Computed values

## initially clean monoclinic HfO₂(-111) with 10.7 HBr per nm² adsorbed, 1.31 nm² surface cell
RPBE//r²SCAN+rVV10 results
remark: a rebuilt layer, which a real surface needn't reach
vacuum potential energy step change from the unmodified surface, relative to the deep-slab potential: 1.30 eV

## Si (silicon), Cᵢ center, charge -1, spin 1/2, about Cs symmetry, nucleus: Si with 1 C at 1.81 Å and 3 Si at 2.32 to 2.44 Å, 2.71 Å from the atom with the most spin
PBEsol on HSE06 geometries results
remark: the isotropic part lacks core polarization
isotropic ²⁹Si hyperfine parameter A_iso: -40.0 MHz
anisotropic ²⁹Si hyperfine constant b (A∥ = a + 2b): -0.41 MHz